DFT results

At the PBE+D3(BJ) level, InGaSeTe (space group P-6m2) (+0.5% biaxial strain in the (0001) plane) shows an out-of-plane strain ε$_{⊥}$ for the (0001) orientation of -0.321 %. According to DFT (PBEsol), MgZn$_{2}$O$_{3}$ (space group P3m1) (-2.4% (0001) biaxial strain) has an out-of-plane strain ε$_{⊥}$ for the (0001) orientation of 2.443 %. According to DFT (PBEsol), BiAlO$_{3}$ (space group R3m) (+1% (0001) biaxial strain) has an out-of-plane strain ε$_{⊥}$ for the (0001) orientation of -0.280 %. According to DFT (PBE), ordered Cd$_{0.5}$Hg$_{0.5}$S$_{0.5}$Te$_{0.5}$ (space group R3m) (+1.5% (0001) biaxial strain) has an out-of-plane strain ε$_{⊥}$ for the (0001) orientation of -1.158 %. According to DFT (PBEsol), MnZnO$_{2}$ (space group P3m1) (-1.5% (0001) biaxial strain) has an out-of-plane strain ε$_{⊥}$ for the (0001) orientation of 1.677 %. At the PBE+D3(BJ) level, MoSeTe (space group P-6m2) (-2.25% biaxial strain in the (0001) plane) shows an out-of-plane strain ε$_{⊥}$ for the (0001) orientation of 1.000 %. According to DFT (PBE), CoCu2Al2 (space group R3m) (+2% biaxial strain in the (0001) plane) has an out-of-plane strain ε$_{⊥}$ for the (0001) orientation of -1.264 %. According to rev-vdW-DF2, 2H graphite (carbon) (+1% (0001) biaxial strain) has an out-of-plane strain ε$_{⊥}$ for the (0001) orientation of 0.203 %. At the DFT (PBEsol) level, Ni2AsBi (space group P-6m2) (-1.5% biaxial strain in the (0001) plane) shows an out-of-plane strain ε$_{⊥}$ for the (0001) orientation of 2.365 %. According to rev-vdW-DF2, ordered TiS$_{0.5}$SeTe$_{0.5}$ (space group P3m1) (-3% (0001) biaxial strain) has an out-of-plane strain ε$_{⊥}$ for the (0001) orientation of 1.401 %. At the DFT (PBEsol) level, δ-tungsten mononitride (+3% (0001) biaxial strain) shows an out-of-plane strain ε$_{⊥}$ for the (0001) orientation of -2.120 %. At the r2SCAN meta-GGA level, CuIn$_{2}$GeO$_{6}$ (space group P-6m2) (-2.4% (0001) biaxial strain) shows an out-of-plane strain ε$_{⊥}$ for the (0001) orientation of 2.902 %. According to DFT (PBE), ordered Mg$_{0.2}$Zn$_{0.8}$O (space group R3m) (+3% (0001) biaxial strain) has an out-of-plane strain ε$_{⊥}$ for the (0001) orientation of -2.175 %. According to DFT (PBEsol), Co$_{2}$Cu (space group P-3m1) (-1% (0001) biaxial strain) has an out-of-plane strain ε$_{⊥}$ for the (0001) orientation of 0.578 %. According to DFT-LDA, Hf2NbCr2N5 (space group R3m) (-1% biaxial strain in the (0001) plane) has an out-of-plane strain ε$_{⊥}$ for the (0001) orientation of 0.996 %. At the DFT (PBEsol) level, ordered ZnS$_{0.5}$Se$_{0.5}$ (space group P3m1) (+2% (0001) biaxial strain) shows an out-of-plane strain ε$_{⊥}$ for the (0001) orientation of -1.162 %. According to DFT (PBEsol), Hf$_{2}$TiNbN$_{4}$ (space group R3m) (+2% (0001) biaxial strain) has an out-of-plane strain ε$_{⊥}$ for the (0001) orientation of -1.938 %. At the DFT-LDA level, Ge$_{5}$Si$_{2}$C (space group P3m1) (-1% (0001) biaxial strain) shows an out-of-plane strain ε$_{⊥}$ for the (0001) orientation of 0.395 %. At the r2SCAN meta-GGA level, Zr$_{3}$NbC$_{4}$ (space group R-3m) (+2% (0001) biaxial strain) shows an out-of-plane strain ε$_{⊥}$ for the (0001) orientation of -1.073 %. At the r2SCAN meta-GGA level, SnGe3Si12 (space group R3m) (+1.5% biaxial strain in the (0001) plane) shows an out-of-plane strain ε$_{⊥}$ for the (0001) orientation of -0.550 %. According to DFT (PBEsol), klockmannite cupric selenide (space group P6$_{3}$/mmc) (+1.6% (0001) biaxial strain) has an out-of-plane strain ε$_{⊥}$ for the (0001) orientation of -0.672 %. According to DFT (PBEsol), NaBiS2 (space group R-3m) (-1.6% biaxial strain in the (0001) plane) has an out-of-plane strain ε$_{⊥}$ for the (0001) orientation of 1.418 %. According to r2SCAN meta-GGA, PtCu$_{6}$ (space group R-3m) (-3% (0001) biaxial strain) has an out-of-plane strain ε$_{⊥}$ for the (0001) orientation of 2.436 %. At the DFT (PBEsol) level, GaAlP2 (space group R3m) (+2.4% biaxial strain in the (0001) plane) shows an out-of-plane strain ε$_{⊥}$ for the (0001) orientation of -1.175 %. According to rev-vdW-DF2, rhombohedral TlInGeCl3I3 (space group R3m, no. 160) (-2% (0001) biaxial strain) has an out-of-plane strain ε$_{⊥}$ for the (0001) orientation of 1.062 %. According to PBE+D3(BJ), TaWS4 (space group P-3m1) (-1.2% biaxial strain in the (0001) plane) has an out-of-plane strain ε$_{⊥}$ for the (0001) orientation of 0.313 %. At the DFT (PBE) level, ordered CdS$_{0.125}$Se$_{0.5}$Te$_{0.375}$ (space group P3m1) (+0.5% (0001) biaxial strain) shows an out-of-plane strain ε$_{⊥}$ for the (0001) orientation of -0.417 %. According to DFT (PBEsol), ordered Ga$_{0.25}$Al$_{0.75}$N (space group P3m1) (-0.5% (0001) biaxial strain) has an out-of-plane strain ε$_{⊥}$ for the (0001) orientation of 0.274 %. According to DFT (PBE), Ti$_{4}$AlGeC$_{2}$ (space group P-6m2) (+1.2% (0001) biaxial strain) has an out-of-plane strain ε$_{⊥}$ for the (0001) orientation of -0.577 %. At the DFT (PBEsol) level, ordered Cd$_{0.5}$Zn$_{0.5}$TiO$_{3}$ (space group R3) (-1% (0001) biaxial strain) shows an out-of-plane strain ε$_{⊥}$ for the (0001) orientation of 0.991 %. According to DFT (PBE), Mn3Ni3SbP2 (space group P-6) (+2.4% biaxial strain in the (0001) plane) has an out-of-plane strain ε$_{⊥}$ for the (0001) orientation of -3.303 %. At the DFT (PBEsol) level, ordered ZnSe$_{0.5}$Te$_{0.5}$ (space group R3m) (-1.2% (0001) biaxial strain) (remark: doubtful) shows an out-of-plane strain ε$_{⊥}$ for the (0001) orientation of 0.817 %.